crystal, system, functional, remark, ΔE_ads of the pre-reaction complex (negative when bound) [eV], energy of the separated products relative to the separated reactants [eV], "energy change on going from infinitely separated reactants to surface-bound products, before any desorb [eV]", desorption energy of the gaseous byproduct [eV]
α-cristobalite SiO2(101) with a single-silanol density of 4.9 nm⁻², "reaction Y-O-H* + SiH3(NiPr2) → Y-O-SiH3* + HNiPr2 (next cycle's ligand exchange; following O-H* + YCp3 → O-Y(C5H5)2* + CpH and then O-Y(C5H5)2* + H2O → O-Y(C5H5)(OH)* + CpH and then O-Y(C5H5)(OH)* + H2O → O-Y(OH)2* + CpH; the grafted Y is bonded to three O and one OH of the surface), cell area 1.63 nm²", RPBE//r2SCAN+rVV10, "not checked against measurements; a surface group had already gained or lost an atom, unlike in the equation; the reference surface relaxed to a lower form; the starting fragment isn't quite the equation's", 0.81, -1.00, 0.00, -1.00